Relaxed structures from a DFT study of the reaction CH3CH(CH2)CH3* → CH3C(CH2)CH3* + H* on Al-terminated θ-CuAl2(001) precovered with 2.7 (Cp) per nm²

They can include metastable forms and reference structures, such as a clean host or a free molecule. Learned potentials proposed many of the starting structures, and made any amorphous part.

A slab (Al80C25Cu30H25), relaxed in rev-vdW-DF2 with the first 60 atoms held:
160
Lattice="13.5152 0 0 0 13.5152 0 0 0 25" pbc="T T F"
Al 2.275 0.068 6
Al 5.474 0.428 6
Al 13.447 2.275 6
Al 3.131 2.635 6
Al 7.681 2.771 6
Al 10.88 3.131 6
Al 5.338 4.978 6
Al 8.537 5.338 6
Al 13.087 5.474 6
Al 2.771 5.834 6
Al 10.744 7.681 6
Al 0.428 8.041 6
Al 4.978 8.177 6
Al 8.177 8.537 6
Al 2.635 10.384 6
Al 5.834 10.744 6
Al 10.384 10.88 6
Al 0.068 11.24 6
Al 8.041 13.087 6
Al 11.24 13.447 6
Cu 0 0 7.218
Cu 9.461 1.352 7.218
Cu 5.406 2.703 7.218
Cu 1.352 4.055 7.218
Cu 10.812 5.406 7.218
Cu 6.758 6.758 7.218
Cu 2.703 8.109 7.218
Cu 12.164 9.461 7.218
Cu 8.109 10.812 7.218
Cu 4.055 12.164 7.218
Al 3.987 0.924 8.435
Al 7.186 1.284 8.435
Al 11.736 1.419 8.435
Al 1.419 1.779 8.435
Al 9.393 3.627 8.435
Al 12.591 3.987 8.435
Al 3.627 4.122 8.435
Al 6.826 4.482 8.435
Al 1.284 6.33 8.435
Al 4.482 6.69 8.435
Al 9.033 6.826 8.435
Al 12.232 7.186 8.435
Al 6.69 9.033 8.435
Al 9.889 9.393 8.435
Al 0.924 9.529 8.435
Al 4.122 9.889 8.435
Al 12.096 11.736 8.435
Al 1.779 12.096 8.435
Al 6.33 12.232 8.435
Al 9.529 12.591 8.435
Cu 0 0 9.653
Cu 9.461 1.352 9.653
Cu 5.406 2.703 9.653
Cu 1.352 4.055 9.653
Cu 10.812 5.406 9.653
Cu 6.758 6.758 9.653
Cu 2.703 8.109 9.653
Cu 12.164 9.461 9.653
Cu 8.109 10.812 9.653
Cu 4.055 12.164 9.653
Al 5.504 0.385 10.783
Al 13.397 2.253 10.799
Al 3.102 2.559 10.754
Al 10.853 3.12 10.798
Al 5.323 4.964 10.791
Al 2.767 5.83 10.783
Al 10.734 7.671 10.794
Al 8.18 8.514 10.787
Al 2.635 10.377 10.823
Al 0.092 11.218 10.819
Al 8.053 13.063 10.79
Al 7.71 2.794 10.898
Al 8.53 5.327 10.929
Al 13.08 5.527 10.907
Al 4.981 8.244 10.856
Al 10.378 10.92 10.878
Al 11.258 13.437 10.934
Al 2.242 13.507 10.89
Al 0.423 8.066 10.957
Al 5.802 10.765 10.951
Cu 9.444 1.292 12.119
Cu 5.437 2.696 12.111
Cu 1.308 4.031 12.092
Cu 6.729 6.742 12.074
Cu 12.136 9.485 12.101
Cu 8.064 10.781 12.122
Cu 3.998 12.169 12.132
Cu 0.027 13.498 12.137
Cu 10.787 5.403 12.15
Cu 2.684 8.138 12.157
Al 3.936 0.965 13.011
Al 7.063 1.053 13.003
Al 12.525 3.75 13.004
Al 4.428 6.551 13.003
Al 9.802 9.197 13.012
Al 1.422 1.79 13.134
Al 3.581 4.012 13.089
Al 1.558 6.201 13.231
Al 6.883 8.906 13.222
Al 12.287 11.66 13.231
Al 9.763 3.441 13.306
Al 6.576 4.551 13.261
Al 11.874 7.295 13.311
Al 11.665 1.239 13.393
Al 8.937 6.675 13.411
Al 0.839 9.507 13.433
Al 3.63 10.063 13.395
Al 6.197 12.045 13.446
Al 9.025 12.684 13.355
Al 1.761 12.258 13.574
C 7.617 4.569 15.001
C 13.01 7.298 14.993
C 4.811 10.018 15.047
C 11.433 12.284 14.959
C 8.832 3.626 15.132
C 0.676 6.31 15.084
C 5.943 8.967 15.057
C 9.905 12.207 15.143
C 11.712 0.261 15.214
C 8.259 5.949 15.244
H 0.412 5.271 15.34
H 5.614 7.935 15.269
C 0.182 8.649 15.254
C 5.613 11.318 15.298
H 8.599 2.587 15.41
H 9.504 11.216 15.403
H 12.733 0.495 15.546
H 7.571 6.724 15.609
H 3.126 12.153 15.591
C 2.157 12.673 15.629
H 2.916 1.305 15.719
H 13.034 9.434 15.651
H 5.044 12.158 15.727
H 6.903 4.34 15.824
H 12.311 7.077 15.832
H 11.915 11.69 15.77
C 1.662 6.984 15.95
H 4.163 9.82 15.933
C 2.186 0.567 16.046
C 9.778 4.353 16.005
C 1.377 8.314 16.046
C 6.956 9.535 15.98
C 10.621 0.695 16.095
C 9.446 5.672 16.071
C 6.764 10.873 16.108
C 9.59 13.322 16.062
H 10.674 3.91 16.445
H 2.543 6.495 16.369
H 7.784 8.967 16.412
H 0.869 11.008 16.481
C 1.13 12.063 16.48
H 10.618 1.636 16.647
H 10.021 6.44 16.592
H 1.994 9.045 16.572
H 8.628 13.456 16.56
H 7.404 11.546 16.681
C 1.21 0.772 16.996
C 0.556 13.035 17.263
H 0.976 1.722 17.476
H 13.243 12.893 17.957
